{"compound": "stepped Si(001)-(2×1) with rebonded SB steps, H-terminated except at the reaction site", "system": "reaction C2H2(g) → C2H2* (addition to dangling bonds; one C atom bonds to each site) at two neighbouring rebonded atoms at a step's foot (bare Si and bare Si), surface supercell of 4.73 nm²", "method": "RPBE//r2SCAN+rVV10", "remark": "not checked against measurements; one of the step's bonds has already formed", "E_ads of the unreacted molecule (negative = bound) [eV]": -0.56}